Simulation summary

According to r2SCAN meta-GGA, stishovite (SiO2) (P42/mnm) (remark: doubtful: it includes the strain energy of another functional's geometry) has an energy per atom referenced to the Cmce structure of 121.5 meV/atom.